## AuSiP [No. 160]
r2SCAN results
density: 6.97 g/cm³
energy above competing phases: -117 meV/atom
cohesive energy: 4.06 eV/atom

## Zn2MgTe3 [No. 9]
r²SCAN+rVV10 results
density: 4.99 g/cm³
energy above competing phases: 15 meV/atom
cohesive energy: 2.80 eV/atom

## La2PbBr2 [No. 166], nonmagnetic calculation
r²SCAN+rVV10 results
density: 5.46 g/cm³
cohesive energy: 4.47 eV/atom

## Fe23O25 [No. 2]
r²SCAN+U results
density: 5.63 g/cm³
energy above competing phases: 46 meV/atom
observed: Fe0.92O (alloy, wustite, NaCl type, Fm-3m): density 5.624 g/cm³

## Zn4Ni3Li2 [No. 164]
PBEsol results
density: 7.11 g/cm³
energy above competing phases: 32 meV/atom
states at Fermi level: 0.45 per eV per atom

## LaCoGe2 [Cmcm]
r2SCAN results
density: 7.34 g/cm³
energy above competing phases: -22 meV/atom
cohesive energy: 4.76 eV/atom
states at Fermi level: 0.34 per eV per atom

## Ca3GaB3O9 [No. 148]
r2SCAN results
density: 3.62 g/cm³
energy above competing phases: 26 meV/atom
cohesive energy: 6.21 eV/atom

## TlTh3C2 [No. 194]
r2SCAN results
density: 10.84 g/cm³
energy above competing phases: -17 meV/atom
cohesive energy: 6.27 eV/atom
states at Fermi level: 0.71 per eV per atom

## FeAgF5 [No. 15]
r2SCAN results
density: 4.31 g/cm³
energy above competing phases: 9 meV/atom
cohesive energy: 3.76 eV/atom

## CdNiLa [No. 63]
PBEsol results
density: 7.95 g/cm³
energy above competing phases: 19 meV/atom
states at Fermi level: 0.67 per eV per atom

## FeTi4Sb2 [No. 140]
r2SCAN results
density: 6.26 g/cm³
energy above competing phases: 33 meV/atom
cohesive energy: 4.53 eV/atom
states at Fermi level: 0.56 per eV per atom

## YTlS2 [No. 166]
r²SCAN+rVV10 results
density: 5.76 g/cm³
energy above competing phases: -38 meV/atom
cohesive energy: 4.95 eV/atom